formula; space group; case; functional; result
Al3P2As; P3m1; +2.25% biaxial strain in the (0001) plane, other dimensions held; rSCAN; calculated VBM–CBM gap 1.82 eV
tetragonal HfZrGe2O8; I-4; -; DFT (PBEsol); static relative permittivity 18.1
orthorhombic In4P3As; Pmm2; -; PET-OMat-S (machine-learned potential); cell volume per atom 27.2 Å³ per atom
ScNbO4; C2/m; +0.8% biaxial strain in the (001) plane; r2SCAN+D3(BJ)-ATM; "strain energy Es 1.960 meV per atom; direction-averaged in-plane stress σip (positive for tension) 2.836 GPa"